Relaxed structures from a DFT study of interstitial Ti in Ge4Se3S (P-1)

They can include metastable forms and reference structures, such as a clean host or a free molecule. Learned potentials proposed many of the starting structures, and made any amorphous part.

A periodic cell (Ge72S18Se54Ti, charge +1, atomic moments summing to 0.9 μB), relaxed in r2SCAN+rVV10:
145
Lattice="7.2487 8.5952 -10.8559 7.1351 8.7137 10.8612 10.3895 -8.62 10.8881" pbc="T T T"
Ti 9.758 7.862 -7.203
Ge 7.377 6.977 -6.113
Ge 10.53 10.071 -6.055
Ge 10.101 7.52 -4.156
Ge 7.546 4.602 -4.114
Se 10.078 5.003 -3.853
S 12.421 8.007 -3.821
Se 9.491 7.922 -1.688
Se 10.567 2.143 -1.649
Se 4.677 2.158 -1.632
Se 7.12 5.045 -1.633
Se 12.994 5.068 -1.649
Se 11.889 10.822 -1.567
Ge 8.049 1.821 -1.432
Ge 13.917 1.806 -1.419
Ge 2.147 1.904 -1.426
Ge 7 7.566 -1.436
Ge 12.856 7.617 -1.428
Ge 11.776 13.368 -1.413
Ge 4.592 4.696 -1.343
Ge 10.495 4.678 -1.336
Ge 9.411 10.448 -1.347
Ge 11.858 1.025 1.325
Ge 10.859 6.81 1.341
Ge 16.719 6.83 1.345
Ge 5.964 0.994 1.361
Ge 17.705 0.991 1.421
Ge 8.484 3.881 1.4
Ge 14.36 3.91 1.423
Ge 13.288 9.716 1.416
Ge 15.68 12.695 1.393
Se 3.439 0.606 1.628
Se 9.339 0.673 1.601
Se 15.178 0.682 1.608
Se 5.954 3.558 1.619
Se 11.829 3.57 1.606
Se 8.344 6.44 1.592
Se 14.206 6.46 1.613
Se 10.754 9.343 1.626
Se 16.623 9.366 1.641
Se 13.144 12.271 1.643
Se 17.721 3.549 1.668
Se 15.611 15.237 1.691
S 4.249 -2.336 3.808
S 9.978 -2.256 3.774
Se 12.243 0.69 3.831
S 8.921 3.539 3.772
S 14.775 3.549 3.794
Se 5.41 6.495 3.837
Se 11.267 6.458 3.845
Se 17.131 6.477 3.847
S 7.834 9.307 3.772
S 13.705 9.333 3.791
Se 10.153 12.221 3.848
S 15.702 -2.272 3.876
Se 6.385 0.709 3.853
S 3.14 3.592 3.855
Se 16.044 12.288 3.873
Se 17.964 0.757 3.966
Ge 12.345 -1.859 4.114
Ge 8.942 1.117 4.106
Ge 14.775 1.111 4.105
Ge 11.314 3.893 4.098
Ge 17.163 3.925 4.141
Ge 5.531 3.967 4.109
Ge 7.926 6.892 4.081
Ge 13.797 6.904 4.106
Ge 10.216 9.677 4.105
Ge 16.086 9.727 4.129
Ge 12.666 12.628 4.126
Ge 6.574 -1.833 4.174
Ge 18.573 12.579 4.16
Ge 9.981 7.476 6.579
Ge 6.202 -4.011 6.718
Ge 12.038 -4.018 6.747
Ge 14.415 -1.066 6.728
Ge 8.665 -1.035 6.725
Ge 10.972 1.769 6.736
Ge 16.809 1.823 6.651
Ge 7.634 4.71 6.713
Ge 13.482 4.724 6.705
Ge 19.377 4.783 6.707
Ge 15.804 7.534 6.703
Ge 12.335 10.53 6.729
Ge 18.258 10.492 6.719
Ge 5.168 1.861 6.762
Se 8.72 -3.593 7.016
Se 14.568 -3.604 7.039
S 16.864 -0.659 7.002
Se 7.8 2.175 6.969
Se 13.534 2.177 6.992
Se 19.377 2.185 6.969
S 10.026 5.096 7.02
S 15.864 5.116 7.045
Se 18.32 7.942 7.008
Se 6.552 7.968 6.995
Se 12.452 7.965 6.969
S 14.726 10.906 7.047
S 11.049 -0.66 7.06
S 21.751 5.093 7.088
S 20.636 10.875 7.065
Se 9.391 8.04 9.126
Se 11.626 -3.568 9.245
Se 8.13 -0.677 9.221
Se 14.016 -0.688 9.224
Se 16.459 2.187 9.18
Se 18.83 5.046 9.199
Se 7.066 5.074 9.213
Se 12.968 5.082 9.202
Se 15.36 7.989 9.213
Se 21.224 7.976 9.234
Se 9.197 -6.469 9.254
Se 10.617 2.189 9.256
Ge 11.483 -1.016 9.435
Ge 10.456 4.723 9.391
Ge 16.306 4.726 9.418
Ge 9.112 -3.927 9.526
Ge 8.085 1.859 9.486
Ge 13.941 1.851 9.493
Ge 6.878 7.595 9.496
Ge 12.87 7.608 9.459
Ge 18.719 7.585 9.516
Ge 10.531 7.09 11.303
Ge 15.366 -1.819 12.222
Ge 20.154 3.943 12.227
Ge 14.254 3.982 12.22
Ge 12.995 -4.792 12.308
Ge 11.903 1.081 12.267
Ge 17.783 1.054 12.292
Ge 16.648 6.84 12.258
Ge 22.564 6.858 12.293
Se 12.87 -2.232 12.508
Se 15.26 0.72 12.493
Se 11.75 3.613 12.512
Se 17.636 3.593 12.484
Se 14.141 6.511 12.52
Se 20.048 6.476 12.483
S 12.351 0.69 14.64
Se 14.67 3.633 14.717
Ge 12.409 -1.723 14.985
Ge 14.731 1.077 14.982
Ge 17.196 4.043 14.978
Ge 14.427 -1.074 17.595
Ge 16.855 1.904 17.625
S 19.244 2.276 17.952

A periodic cell (Ge72S18Se54Ti, charge +3, atomic moments summing to 0.8 μB), relaxed in r2SCAN+rVV10:
145
Lattice="7.2487 8.5952 -10.8559 7.1351 8.7137 10.8612 10.3895 -8.62 10.8881" pbc="T T T"
Ti 9.799 7.818 -7.097
S 5.358 6.342 -6.966
Ge 7.393 6.964 -6.033
Ge 10.455 10.188 -5.891
Ge 10.238 7.394 -4.274
Ge 7.587 4.59 -4.14
Se 10.136 4.955 -3.857
S 12.52 7.917 -3.811
Se 9.528 7.909 -1.899
Se 10.593 2.145 -1.656
Se 7.144 5.05 -1.678
Se 11.909 10.839 -1.7
Se 4.707 2.161 -1.64
Se 13.052 5.028 -1.639
Ge 7.029 7.562 -1.53
Ge 11.754 13.423 -1.464
Ge 8.068 1.836 -1.441
Ge 13.95 1.818 -1.405
Ge 2.176 1.925 -1.429
Ge 4.615 4.7 -1.358
Ge 12.927 7.547 -1.357
Ge 9.431 10.407 -1.41
Ge 10.55 4.664 -1.3
Ge 11.883 1.052 1.317
Ge 10.891 6.809 1.32
Ge 16.736 6.853 1.323
Ge 5.997 0.993 1.392
Ge 17.749 1.022 1.416
Ge 8.498 3.885 1.392
Ge 14.366 3.926 1.401
Ge 13.336 9.72 1.413
Ge 15.721 12.692 1.414
Se 8.372 6.454 1.533
Se 10.793 9.355 1.541
Se 9.37 0.692 1.604
Se 15.235 0.693 1.629
Se 5.961 3.56 1.619
Se 11.837 3.591 1.599
Se 14.22 6.476 1.59
Se 16.634 9.389 1.621
Se 13.181 12.278 1.623
Se 3.471 0.604 1.743
Se 17.744 3.564 1.69
Se 15.662 15.236 1.785
S 7.856 9.339 3.724
S 10.01 -2.231 3.766
Se 12.279 0.707 3.83
S 8.926 3.572 3.764
S 14.772 3.58 3.78
Se 5.446 6.521 3.814
Se 11.274 6.486 3.826
Se 17.137 6.508 3.831
S 13.719 9.347 3.777
Se 10.185 12.23 3.825
S 4.298 -2.341 3.853
Se 6.439 0.697 3.867
Se 16.079 12.276 3.879
Se 18.062 0.763 3.967
S 3.184 3.676 3.957
Ge 7.959 6.93 4.017
Ge 10.24 9.686 4.027
Ge 12.374 -1.85 4.114
Ge 8.975 1.144 4.098
Ge 14.787 1.152 4.104
Ge 11.314 3.925 4.092
Ge 5.609 4.006 4.104
Ge 17.147 3.969 4.147
Ge 13.804 6.92 4.085
Ge 16.11 9.716 4.114
Ge 12.699 12.598 4.107
Ge 6.645 -1.847 4.163
Ge 16.787 1.829 6.551
Ge 9.974 7.51 6.582
Ge 6.262 -4.028 6.711
Ge 8.72 -1.053 6.707
Ge 14.361 -1.093 6.691
Ge 11.009 1.748 6.687
Ge 13.462 4.746 6.687
Ge 7.543 4.829 6.716
Ge 19.36 4.924 6.698
Ge 15.81 7.554 6.698
Ge 12.342 10.539 6.718
Ge 18.304 10.492 6.71
Ge 12.055 -4.018 6.756
Ge 5.186 1.699 6.789
S 16.828 -0.656 6.929
Se 8.772 -3.595 7.021
Se 14.584 -3.61 7.028
Se 7.598 2.225 6.953
Se 13.517 2.187 6.988
Se 19.345 2.295 6.953
S 9.958 5.123 6.997
S 15.848 5.132 7.025
Se 18.337 7.948 7.021
Se 12.456 7.972 6.952
S 14.744 10.92 7.025
S 11.097 -0.666 7.066
S 21.744 5.167 7.064
S 20.682 10.866 7.07
Se 16.469 2.193 9.107
Se 8.174 -0.669 9.211
Se 14.062 -0.698 9.2
Se 10.534 2.23 9.191
Se 7.04 5.123 9.218
Se 12.937 5.085 9.179
Se 18.826 5.068 9.197
Se 15.361 8.006 9.206
Se 9.4 8.064 9.166
Se 9.233 -6.449 9.267
Se 11.665 -3.561 9.259
Se 21.249 7.987 9.253
Ge 16.296 4.732 9.392
Ge 10.418 4.758 9.356
Ge 12.867 7.615 9.437
Ge 9.151 -3.91 9.54
Ge 11.532 -1.018 9.453
Ge 13.97 1.836 9.493
Ge 8.035 1.855 9.511
Ge 18.735 7.605 9.539
Ge 6.875 7.656 9.505
Ge 10.54 7.112 11.343
Ge 15.385 -1.81 12.205
Ge 11.914 1.104 12.249
Ge 14.278 3.995 12.209
Ge 20.184 3.972 12.215
Ge 17.793 1.077 12.252
Ge 16.675 6.858 12.252
Ge 22.632 6.874 12.335
Ge 13.026 -4.798 12.383
Se 12.894 -2.237 12.512
Se 15.272 0.736 12.456
Se 11.768 3.634 12.493
Se 17.661 3.617 12.453
Se 14.164 6.524 12.51
Se 20.108 6.501 12.49
S 12.365 0.715 14.621
Se 14.698 3.646 14.705
Ge 17.226 4.059 14.95
Ge 12.416 -1.686 14.981
Ge 14.753 1.09 14.951
Ge 11.366 3.956 15.001
Ge 14.443 -0.993 17.606
Ge 16.883 1.935 17.631
Se 16.965 -0.618 17.891
S 19.271 2.281 17.955

A periodic cell (Ge72S18Se54Ti, charge +4), relaxed in r2SCAN+rVV10:
145
Lattice="7.2487 8.5952 -10.8559 7.1351 8.7137 10.8612 10.3895 -8.62 10.8881" pbc="T T T"
S 5.524 6.39 -7.019
Se 7.974 9.216 -6.993
Ge 7.906 6.646 -6.713
Ge 7.624 4.605 -4.128
Ge 13.446 4.63 -4.054
Ge 10.121 7.55 -4.144
Se 10.137 5.011 -3.828
S 6.613 7.914 -3.802
S 12.484 7.938 -3.774
Se 9.078 10.785 -3.839
Se 4.706 2.208 -1.674
Se 11.933 10.862 -1.655
Se 10.612 2.154 -1.601
Se 7.142 5.054 -1.63
Se 13.025 5.066 -1.561
Se 9.562 7.917 -1.645
Ge 2.199 1.839 -1.476
Ge 8.085 1.817 -1.398
Ge 13.872 1.846 -1.355
Ge 12.891 7.609 -1.387
Ge 11.756 13.392 -1.44
Ge 4.634 4.734 -1.342
Ge 10.513 4.693 -1.308
Ge 7.072 7.573 -1.322
Ge 9.466 10.433 -1.26
Ge 17.549 1.282 0.648
Ge 6.032 1.074 1.331
Ge 10.862 6.831 1.325
Ge 15.64 12.646 1.322
Ge 12.039 1.05 1.438
Ge 8.47 3.906 1.432
Ge 16.738 6.749 1.399
Ge 13.292 9.741 1.408
Se 5.926 3.609 1.64
Ge 14.347 3.956 1.556
Se 8.349 6.454 1.59
Se 14.228 6.499 1.649
Se 10.768 9.371 1.611
Se 13.123 12.288 1.586
Se 15.554 15.166 1.643
Se 9.523 0.65 1.697
Se 3.535 0.705 1.662
Se 11.829 3.565 1.721
Se 16.679 9.297 1.683
Se 15.386 0.829 1.88
Se 17.61 3.492 1.879
S 10.01 -2.316 3.801
S 4.141 -2.207 3.802
Se 6.468 0.714 3.823
S 3.043 3.569 3.847
S 8.883 3.575 3.812
Se 5.389 6.517 3.838
Se 11.254 6.513 3.842
S 7.85 9.33 3.768
S 13.706 9.393 3.798
Se 10.169 12.257 3.832
Se 16.052 12.291 3.838
Ti 16.449 2.168 3.892
Se 12.237 0.54 4.007
S 14.708 3.703 3.967
Se 17.243 6.657 3.996
Ge 12.369 -2.025 4.13
Ge 6.528 -1.844 4.108
Ge 5.444 3.971 4.128
Ge 7.917 6.905 4.081
Ge 13.768 6.968 4.111
Ge 10.229 9.705 4.101
Ge 12.699 12.643 4.081
Ge 8.959 1.149 4.162
Ge 3.23 1.164 4.154
Ge 11.251 3.97 4.171
Ge 16.077 9.762 4.166
Ge 14.383 0.852 5.102
Ge 17.277 4.507 5.123
Ge 13.426 4.796 6.495
Ge 17.073 1.633 6.622
Ge 8.639 -1.055 6.742
Ge 10.812 1.742 6.729
Ge 5.173 1.754 6.711
Ge 7.6 4.754 6.688
Ge 9.909 7.587 6.713
Ge 15.825 7.792 6.725
Ge 12.414 10.542 6.698
Ge 11.988 -3.949 6.784
Ge 19.363 4.678 6.845
Ge 21.621 7.659 6.773
Ge 18.301 10.579 6.768
Ge 14.681 -1.076 6.867
Se 14.582 -3.52 6.98
Se 7.666 2.207 7.046
Se 13.403 2.233 6.992
S 9.972 5.149 7.035
S 15.859 5.238 6.957
S 21.637 5.174 7.022
Se 12.438 8.005 6.995
Se 8.727 -3.593 7.051
S 11.024 -0.659 7.087
Se 18.342 8.022 7.061
S 14.794 10.897 7.081
S 20.677 10.923 7.136
Se 16.459 2.229 9.012
Se 12.983 5.072 9.045
Se 8.17 -0.673 9.238
Se 14.026 -0.646 9.196
Se 10.585 2.235 9.222
Se 7.027 5.13 9.181
Se 18.803 5.11 9.207
Se 9.476 8.021 9.203
Se 15.377 7.98 9.23
Se 9.177 -6.383 9.265
Se 11.632 -3.517 9.285
Se 21.232 8.026 9.288
Ge 11.448 -0.974 9.44
Ge 16.304 4.744 9.39
Ge 10.461 4.781 9.392
Ge 14.001 1.868 9.54
Ge 12.87 7.591 9.485
Ge 6.973 7.654 9.453
Ge 9.111 -3.817 9.556
Ge 8.081 1.864 9.562
Ge 18.72 7.686 9.553
Ge 15.37 -1.829 12.235
Ge 14.271 4.012 12.202
Ge 20.211 3.988 12.226
Ge 17.843 1.044 12.283
Ge 11.937 1.082 12.295
Ge 16.735 6.833 12.308
Ge 10.841 6.877 12.306
Ge 12.914 -4.756 12.404
Se 15.304 0.735 12.433
Se 17.68 3.588 12.408
Ge 22.644 6.968 12.407
Se 12.848 -2.183 12.511
Se 11.765 3.631 12.452
Se 14.193 6.543 12.478
Se 20.102 6.538 12.52
S 12.428 0.758 14.654
Se 14.687 3.655 14.683
Ge 14.802 1.119 14.92
Ge 17.21 3.983 14.897
Ge 11.345 4.079 14.948
Ge 12.552 -1.631 14.976
Ge 16.928 1.904 17.557
Se 16.926 -0.625 17.861
S 19.275 2.325 17.924

A periodic cell (Ge32S8Se24Ti, charge +4), relaxed in r2SCAN+rVV10 with forces of up to 0.13 eV/Å left:
65
Lattice="-11.7588 0.0165 -0.0215 3.5389 -2.9523 -10.8487 -3.7098 -11.5476 0.0072" pbc="T T T"
Ge -11.817 -13.347 -9.783
Ge -5.775 -13.437 -9.557
Ge -6.976 -7.716 -9.626
Ge -1.097 -7.686 -9.612
Ge -3.476 -10.513 -9.46
Ge -4.478 -4.819 -9.499
Ge -9.401 -10.628 -9.39
Se -7.02 -5.165 -9.368
Ge 1.402 -4.737 -9.371
Se -8.273 -13.82 -9.28
Se -5.986 -10.921 -9.284
Se -9.485 -8.072 -9.281
Se -3.6 -7.987 -9.301
Se -1.119 -5.148 -9.22
Se -2.412 -13.707 -9.007
Se -0.208 -10.989 -9.009
Se -7.468 -2.309 -7.2
S -8.862 -10.939 -7.06
Se -6.546 -7.988 -7.108
S -9.871 -5.161 -7.081
S -4.129 -5.157 -7.116
Ti -1.397 -12.303 -7.027
S -3.104 -10.754 -6.967
Se -0.587 -7.836 -6.99
Se -1.866 -2.307 -6.953
Ge -7.487 -4.888 -6.861
Ge -8.68 -13.328 -6.761
Ge -6.475 -10.526 -6.806
Ge -9.799 -7.562 -6.791
Ge -4.046 -7.559 -6.809
Ge -1.773 -4.856 -6.73
Ge -12.372 -9.941 -5.869
Ge 0.257 -2.022 -5.811
Ge -4.405 -9.69 -4.342
Ge -8.812 -1.27 -4.268
Ge -7.911 -6.933 -4.218
Ge -2.104 -6.71 -4.176
Ge -5.422 -4.026 -4.194
Ge -3.236 -1.217 -4.157
Ge -10.221 -9.808 -4.126
Ge -11.188 -3.944 -4.082
Se -10.125 -12.302 -3.862
Se -4.405 -12.25 -3.887
S -7.908 -9.379 -3.894
S -1.984 -9.23 -3.943
Se -5.393 -6.562 -3.877
Se -11.298 -6.38 -3.929
S -8.86 -3.597 -3.855
S -3.043 -3.619 -3.813
Se -9.398 -0.654 -1.909
Se -4.892 -9.402 -1.784
Se -10.774 -9.303 -1.744
Se -8.354 -6.466 -1.709
Se -2.481 -6.478 -1.656
Se -11.832 -3.556 -1.731
Se -5.909 -3.633 -1.673
Se -3.51 -0.709 -1.66
Ge -13.256 -9.686 -1.544
Ge -7.403 -9.716 -1.488
Ge -4.986 -6.883 -1.375
Ge -10.849 -6.749 -1.378
Ge -8.411 -3.953 -1.378
Ge -2.644 -3.939 -1.436
Ge -5.989 -1.13 -1.267
Ge -0.091 -1.078 -1.331

A periodic cell (Ge32S8Se24Ti, charge +2, atomic moments summing to 1.5 μB), relaxed in r2SCAN+rVV10 with forces of up to 0.11 eV/Å left:
65
Lattice="-11.7588 0.0165 -0.0215 3.5389 -2.9523 -10.8487 -3.7098 -11.5476 0.0072" pbc="T T T"
Ge -11.829 -13.37 -9.954
Ge -1.121 -7.662 -9.654
Ge -5.792 -13.459 -9.594
Ge -6.972 -7.761 -9.597
Ge -4.49 -4.851 -9.48
Ge -9.387 -10.661 -9.394
Ge -3.419 -10.528 -9.398
Ge 1.406 -4.8 -9.397
Se -8.281 -13.849 -9.258
Se -9.48 -8.108 -9.262
Se -3.618 -7.993 -9.293
Se -7.021 -5.224 -9.302
Se -2.421 -13.788 -9.177
Se -5.945 -10.948 -9.243
Se -1.129 -5.144 -9.222
Se -0.173 -11.03 -9.122
Ti -1.378 -12.45 -7.178
Se -7.436 -2.39 -7.217
S -8.873 -10.978 -7.055
Se -6.53 -8.054 -7.081
S -9.893 -5.177 -7.076
S -4.119 -5.183 -7.096
Se -0.632 -7.846 -7.046
Se -1.848 -2.322 -6.994
S -3.117 -10.677 -6.915
Ge -6.476 -10.584 -6.761
Ge -9.85 -7.587 -6.768
Ge -4.031 -7.592 -6.792
Ge -7.504 -4.913 -6.795
Ge -8.696 -13.367 -6.74
Ge -1.761 -4.863 -6.716
Ge -0.885 -10.045 -6.055
Ge 0.313 -2.015 -5.929
Ge -4.379 -9.766 -4.302
Ge -10.193 -9.824 -4.158
Ge -7.888 -7.011 -4.179
Ge -2.053 -6.851 -4.158
Ge -5.43 -4.058 -4.158
Ge -8.878 -1.27 -4.172
Ge -11.213 -4.032 -4.111
Ge -3.188 -1.248 -4.146
Se -10.121 -12.355 -3.858
Se -4.326 -12.321 -3.87
S -1.962 -9.336 -3.892
Se -11.266 -6.526 -3.899
S -7.833 -9.435 -3.842
Se -5.378 -6.594 -3.842
S -8.87 -3.654 -3.833
S -3.046 -3.655 -3.809
Se -10.718 -9.402 -1.683
Se -4.835 -9.448 -1.743
Se -8.334 -6.54 -1.669
Se -11.811 -3.624 -1.689
Se -9.37 -0.724 -1.696
Se -2.453 -6.516 -1.645
Se -5.926 -3.668 -1.648
Se -3.489 -0.764 -1.648
Ge -7.354 -9.772 -1.451
Ge -13.196 -9.768 -1.43
Ge -10.83 -6.86 -1.356
Ge -8.439 -4.019 -1.401
Ge -2.602 -3.978 -1.431
Ge -4.947 -6.923 -1.341
Ge -0.065 -1.156 -1.27
Ge -5.986 -1.142 -1.31

A periodic cell (Ge32S8Se24Ti, charge +2, atomic moments summing to 1.5 μB), relaxed in r2SCAN+rVV10 with forces of up to 0.11 eV/Å left:
65
Lattice="-11.7588 0.0165 -0.0215 3.5389 -2.9523 -10.8487 -3.7098 -11.5476 0.0072" pbc="T T T"
Ge -11.806 -13.512 -9.592
Ge -5.927 -13.522 -9.589
Ge -1.011 -7.682 -9.594
Ge -6.962 -7.612 -9.629
Ge -4.619 -4.854 -9.603
Ge -3.42 -10.684 -9.494
Ge -9.26 -10.561 -9.493
Ge 1.347 -4.78 -9.465
Se -3.515 -8.133 -9.373
Se -8.431 -13.888 -9.254
Se -2.557 -13.803 -9.277
Se -5.94 -10.989 -9.267
Se -0.049 -10.954 -9.304
Se -1.171 -5.171 -9.273
Se -9.422 -8.026 -9.208
Se -6.978 -5.22 -8.839
S -3.965 -5.329 -7.25
Se -6.386 -8.173 -7.161
S -8.846 -10.998 -7.107
S -2.991 -10.928 -7.11
Se -0.634 -8.003 -7.076
Se -1.773 -2.284 -7.07
S -10.236 -5.032 -7.022
Se -7.77 -2.021 -7.021
Ge -3.804 -7.819 -6.893
Ge -2.98 -13.342 -6.77
Ge -6.459 -10.748 -6.751
Ge -0.611 -10.538 -6.767
Ge -5.169 -1.857 -6.757
Ge -9.904 -7.484 -6.704
Ge -1.58 -4.805 -6.732
Ti -6.16 -5.748 -6.211
Ge -8.217 -4.263 -6.071
Ge -12.779 -12.548 -4.169
Ge -10.214 -9.749 -4.189
Ge -3.131 -1.233 -4.174
Ge -4.33 -9.775 -4.14
Ge -7.804 -7.031 -4.121
Ge -2.022 -7.009 -4.144
Ge -5.374 -4.131 -4.102
Ge 0.23 -3.992 -4.141
Se -10.227 -12.294 -3.894
Se -4.334 -12.342 -3.856
Se -11.254 -6.505 -3.882
S -9.108 -3.487 -3.936
S -7.81 -9.41 -3.842
S -1.943 -9.412 -3.807
Se -5.284 -6.651 -3.768
S -3.063 -3.661 -3.818
Se -10.737 -9.387 -1.695
Se -8.326 -6.49 -1.72
Se -11.841 -3.612 -1.652
Se -5.97 -3.618 -1.73
Se -9.467 -0.726 -1.664
Se -3.588 -0.741 -1.69
Se -4.827 -9.502 -1.629
Se -2.364 -6.536 -1.617
Ge -8.448 -3.99 -1.468
Ge -7.38 -9.758 -1.447
Ge -13.251 -9.722 -1.444
Ge -10.842 -6.856 -1.379
Ge -2.594 -4.004 -1.409
Ge -6.092 -1.072 -1.401
Ge -0.217 -1.089 -1.357
Ge -4.742 -7.058 -0.951

A periodic cell (Ge72S18Se54Ti, atomic moments summing to 1.5 μB), relaxed in r2SCAN+rVV10:
145
Lattice="7.2487 8.5952 -10.8559 7.1351 8.7137 10.8612 10.3895 -8.62 10.8881" pbc="T T T"
Se 7.829 9.224 -6.946
Ge 7.821 6.598 -6.664
Ge 10.263 9.743 -6.626
Ge 9.909 6.998 -5.263
Ge 7.489 4.562 -4.103
Se 10.036 4.875 -3.978
S 12.844 7.902 -3.916
Ti 10.691 9.068 -3.881
Se 9.647 7.95 -1.751
Se 11.897 10.747 -1.785
Se 4.692 2.172 -1.624
Se 10.561 2.243 -1.65
Se 7.152 5.072 -1.609
Se 13.01 5.122 -1.626
Ge 7.095 7.632 -1.488
Ge 13.007 7.704 -1.532
Ge 13.931 1.834 -1.402
Ge 2.16 1.856 -1.402
Ge 8.052 1.851 -1.425
Ge 10.505 4.827 -1.421
Ge 11.748 13.266 -1.447
Ge 4.635 4.718 -1.335
Ge 9.548 10.379 -1.035
Ge 6.029 1.046 1.299
Ge 10.872 6.819 1.333
Ge 11.965 1.017 1.378
Ge 17.817 0.971 1.419
Ge 8.518 3.887 1.429
Ge 16.729 6.785 1.379
Ge 13.269 9.774 1.437
Ge 15.61 12.592 1.355
Ge 14.38 3.914 1.455
Se 9.46 0.632 1.638
Se 15.297 0.704 1.632
Se 8.36 6.432 1.616
Se 14.221 6.459 1.639
Se 10.748 9.36 1.646
Se 17.748 3.512 1.717
Se 5.967 3.558 1.65
Se 11.856 3.566 1.655
Se 16.636 9.316 1.68
Se 13.097 12.311 1.656
Se 3.584 0.635 1.763
Se 15.641 15.106 1.758
S 4.235 -2.35 3.843
S 9.948 -2.266 3.785
S 15.242 -2.094 3.829
Se 6.6 0.635 3.836
S 8.956 3.533 3.793
S 14.796 3.557 3.825
Se 11.261 6.492 3.844
S 7.835 9.293 3.815
S 13.689 9.339 3.803
Se 16.042 12.211 3.844
Se 12.403 0.649 3.873
S 3.061 3.531 3.883
Se 5.408 6.444 3.881
Se 17.146 6.452 3.885
Ge 12.578 -1.93 4.091
Ge 9.136 1.104 4.112
Ge 14.89 1.109 4.122
Ge 5.46 3.908 4.126
Ge 11.335 3.945 4.131
Ge 7.945 6.874 4.115
Ge 13.776 6.915 4.126
Ge 10.208 9.719 4.139
Ge 18.575 12.451 4.132
Ge 12.529 12.923 4.143
Ge 6.655 -1.954 4.216
Ge 17.165 3.906 4.19
Ge 19.66 6.859 4.164
Ge 16.059 9.671 4.167
Ge 5.671 1.647 6.1
Ge 16.838 1.749 6.716
Ge 11.065 1.758 6.742
Ge 12.326 10.533 6.74
Ge 18.26 10.529 6.731
Ge 6.203 -3.956 6.767
Ge 12.046 -3.977 6.791
Ge 8.779 -1.001 6.785
Ge 14.57 -1.01 6.791
Ge 7.607 4.808 6.769
Ge 13.459 4.759 6.752
Ge 19.354 4.829 6.76
Ge 9.885 7.613 6.791
Ge 15.774 7.575 6.764
Se 8.735 -3.568 7.031
Se 12.409 7.994 7.012
Se 18.3 7.976 7.024
Se 14.582 -3.569 7.054
S 11.175 -0.66 7.102
S 16.974 -0.672 7.054
Se 13.55 2.216 7.068
Se 7.845 2.277 7.062
S 15.834 5.149 7.076
S 21.718 5.141 7.088
S 9.972 5.193 7.085
S 14.708 10.872 7.071
S 20.634 10.914 7.09
Se 19.289 2.294 7.252
Se 9.218 -6.452 9.248
Se 16.431 2.237 9.221
Se 10.604 2.265 9.244
Se 7.039 5.091 9.241
Se 12.931 5.135 9.239
Se 18.786 5.147 9.24
Se 11.644 -3.545 9.292
Se 8.324 -0.689 9.285
Se 14.102 -0.681 9.28
Se 9.45 8.026 9.289
Se 15.339 8.02 9.26
Se 21.212 8.011 9.267
Ge 10.41 4.797 9.445
Ge 16.269 4.777 9.439
Ge 9.132 -3.915 9.535
Ge 11.553 -0.996 9.467
Ge 6.924 7.633 9.534
Ge 12.829 7.672 9.511
Ge 18.697 7.671 9.539
Ge 8.129 1.834 9.61
Ge 13.96 1.86 9.57
Ge 14.24 3.994 12.207
Ge 20.062 3.983 12.197
Ge 15.379 -1.85 12.255
Ge 11.905 1.033 12.295
Ge 17.786 1.022 12.336
Ge 10.886 6.826 12.306
Ge 16.7 6.773 12.34
Ge 22.415 6.851 12.349
Ge 13.013 -4.766 12.362
Se 19.848 6.528 12.404
Se 12.878 -2.232 12.539
Se 15.268 0.683 12.537
Se 11.737 3.573 12.489
Se 17.583 3.557 12.492
Se 14.11 6.519 12.554
S 12.348 0.681 14.67
Se 14.638 3.606 14.703
Se 20.454 3.621 14.717
Ge 14.727 1.07 15.016
Ge 17.168 4.079 14.984
Ge 14.421 -1.027 17.641
Ge 16.889 1.919 17.627
Se 16.946 -0.639 17.917
S 19.267 2.301 17.978

A periodic cell (Ge32S8Se24Ti, atomic moments summing to 1.4 μB), relaxed in r2SCAN+rVV10 with forces of up to 0.17 eV/Å left:
65
Lattice="-11.7588 0.0165 -0.0215 3.5389 -2.9523 -10.8487 -3.7098 -11.5476 0.0072" pbc="T T T"
Ge -3.618 -10.41 -9.923
Ge -1.105 -7.62 -9.576
Ge -11.757 -13.457 -9.528
Ge -5.865 -13.419 -9.533
Ge -9.264 -10.575 -9.466
Ge -6.986 -7.659 -9.538
Ge -4.547 -4.773 -9.455
Ge 1.317 -4.791 -9.45
Se -3.633 -7.937 -9.36
Se -0.04 -10.932 -9.278
Se -8.368 -13.785 -9.218
Se -2.499 -13.802 -9.173
Se -6.017 -10.892 -9.245
Se -9.471 -8.047 -9.218
Se -7.075 -5.133 -9.213
Se -1.197 -5.118 -9.218
S -2.917 -10.787 -7.423
S -8.846 -10.918 -7.067
Se -0.691 -7.964 -7.062
S -9.975 -5.129 -7.09
S -4.145 -5.12 -7.083
Se -6.558 -7.989 -7.025
Se -7.645 -2.212 -7.024
Se -1.79 -2.228 -7.006
Ge -12.224 -10.46 -6.869
Ge -4.063 -7.548 -6.845
Ge -8.829 -13.321 -6.712
Ge -6.442 -10.541 -6.716
Ge -9.949 -7.527 -6.732
Ge -7.59 -4.752 -6.726
Ge -1.769 -4.78 -6.679
Ge 0.704 -2.091 -6.673
Ti -2.718 -11.263 -5.201
Ge -3.667 -8.927 -4.172
Ge -7.982 -6.953 -4.178
Ge -3.088 -1.153 -4.17
Ge -10.298 -9.707 -4.142
Ge -2.399 -6.65 -4.128
Ge 0.316 -4.014 -4.071
Ge -5.528 -3.884 -4.131
Ge -9.02 -1.241 -3.964
Se -10.267 -12.276 -3.856
S -7.829 -9.339 -3.891
Se -11.471 -6.584 -3.854
S -13.261 -9.776 -3.78
Se -5.502 -6.404 -3.803
S -9.011 -3.606 -3.801
S -3.15 -3.553 -3.782
Se -4.33 -12.54 -3.721
Se -4.748 -9.321 -1.833
Se -8.454 -6.465 -1.66
Se -3.582 -0.628 -1.688
Ge -7.293 -9.65 -1.569
Se -10.611 -9.418 -1.602
Se -2.603 -6.404 -1.621
Se -11.895 -3.705 -1.569
Se -6.017 -3.562 -1.638
Se -9.401 -0.875 -1.498
Ge -13.114 -9.881 -1.368
Ge -10.961 -6.888 -1.383
Ge -8.539 -3.924 -1.406
Ge -2.686 -3.885 -1.378
Ge -5.05 -6.874 -1.301
Ge -6.076 -1.026 -1.337
Ge -0.178 -1.188 -1.227
